Calculated properties

We ran r2SCAN on r2SCAN+rVV10 geometries on an N atom (in C4H13HfN2O; bonded to 2 C and Hf, and to Hf of the surface) of the adsorbed product of the step O-Hf(NMe2)3* + H2O → O-Hf(NMe2)2(OH)* + HNMe2 (earlier: Hf(NMe2)4 binds at O-H and loses NMe2 as HNMe2) on non-crystalline HfO$_2$ carrying 6.7 OH per nm² of surface (coverage 0.84 per nm²) (remark: one small patch, and a learned potential made the glass; the product may have lower forms) and found that its Bader charge of N (ground state) is -1.31 e, its Bader charge of N (with the core hole, counting its charge) is -1.22 e and its adsorbate's gain of Bader electrons with the core hole (which overstates the charge transfer) is 0.21. When a surface N atom (bonded to 2 Si, and to Si of the adsorbate; 0.1 Å below the adsorbate-free surface's top heavy atom) beside reacted SiH(NMe2)3 (split into C6H18N3Si (on N and Si) and H (on N)) on bare β-Si3N4(0001) (coverage 0.67 per nm²) is calculated with r2SCAN on r2SCAN+rVV10 geometries (remark: the surface is metastable, as it has a lower form; other products may be lower), the Bader charge of N (ground state) is -2.27 e and the Bader charge of N (with the core hole, counting its charge) is -1.71 e. When an N atom (in C4H12HfN2; bonded to 2 C and Hf; accepting an H bond from O) of the adsorbed product of the step O-H* + O-Hf(NMe2)3* → (O)2Hf(NMe2)2* + HNMe2 (earlier: Hf(NMe2)4 binds at O-H and loses NMe2 as HNMe2) on ZrO$_2$($\bar{1}$11) (monoclinic, hydroxylated, bridging OH at 4.5 nm⁻²) (coverage 0.75 per nm²) is calculated with r2SCAN on r2SCAN+rVV10 geometries (remark: the product may have lower forms), the Bader charge of N (ground state) is -1.32 e, the Bader charge of N (with the core hole, counting its charge) is -1.20 e and the adsorbate's gain of Bader electrons with the core hole (which overstates the charge transfer) is 0.23. We ran r2SCAN meta-GGA on the Si-Zn pair (Si$_\text{Ga}$–Zn$_\text{Ga}$) in hexagonal GaN (charge 0, atom: N with 1 Si at 1.74 Å, 2 Ga at 1.96 to 1.97 Å and 1 Zn at 2.10 Å, 1.7 Å from the defect) and found that its Bader charge of N (ground state) is -1.88 e and its change in the Bader charge of N (from the perfect crystal) is -0.27 e. When an N atom (in C2H6N; bonded to 2 C, and to Ti of the surface) of the adsorbed product of the step ZrCp(NMe2)3 → Zr(C5H5)(NMe2)2* + NMe2* on clean TiN(100) surface (coverage 0.86 per nm²) is calculated with r2SCAN on r2SCAN+rVV10 geometries (remark: the program warned about the relaxation's electronic state; the product may have lower forms; the hole is probably overscreened in this small cell), the Bader charge of N (with the core hole, counting its charge) is -1.19 e and the adsorbate's gain of Bader electrons with the core hole (which overstates the charge transfer) is 0.60. We ran r2SCAN meta-GGA on Zn on Al's site next to Zr on Al's site in wurtzite AlN (P63mc) (charge 0) and found that its Bader charge of N (one atom 1.3 Å from the defect's centre) is -2.03 e, its Bader charge of N (one atom 2.2 Å from the defect's centre) is -2.21 e, its Bader charge of N (mean over 2 atoms 2.5 Å from the defect's centre) is -2.25 e, its Bader charge of N (mean over 2 atoms 3.2 Å from the defect's centre) is -2.21 e, its Bader charge of N (one atom 3.4 Å from the defect's centre) is -2.25 e and its Bader charge of Al (mean over 2 atoms 3.9 Å from the defect's centre) is 2.42 e.